HSE06 on r2SCAN geometries gives a Ga atom (neighbours O at 1.88, 1.90, 1.94 and 2.34 Å; nearest metal Zn at 2.84 Å; 1.65 Å from the defect) with the most spin in its sphere at an O vacancy (charge +1; the missing O was bonded to 2 Ga and 1 Zn; nearest metals Ga at 1.7 Å, Zn at 1.7 Å, Ga at 2.9 Å, Ga at 3.1 Å and Ga at 3.3 Å) in amorphous In-Ga-Zn-O (In:Ga:Zn = 1:4:1) (remark: not checked against measurements; a learned potential made the glass; this method's Ga and In couplings were 30 to 70% too small in two measured radicals; the isotropic part lacks core polarization; this form is never the stable one in HSE06) an isotropic ⁶⁹Ga hyperfine coupling of 2502 MHz, a principal ⁶⁹Ga hyperfine value (smallest in size) of 2440 MHz, a principal ⁶⁹Ga hyperfine value (middle in size) of 2443 MHz and a principal ⁶⁹Ga hyperfine value (largest in size) of 2623 MHz.